formula, space group, case, experiment, method, calculated VBM–CBM gap [eV]
Sc3C2, "C2/m, monoclinic", -, -, HISS, 0.00
anatase titanium dioxide, "I4_1/amd, tetragonal", under uniaxial strain of +1% in the [110] direction, "unstrained TiO2 (anatase, I41/amd): band gap = 3.2 eV (bulk value)", r²SCAN, 2.50